DFT results

| Compound | Symmetry | Method | Result |
|---|---|---|---|
| ordered Sn₀.₅Si₁.₅GeC | Pmm2 | r2SCAN+rVV10 | density of electronic states g(E) within roughly 0.2 eV on either side of the Fermi level 0.203 states/eV per atom |
| ordered Ba₀.₅Sr₀.₅HfO₃ | P4/mmm | GGA-PBEsol | conduction-band effective mass 0.45 m_0 |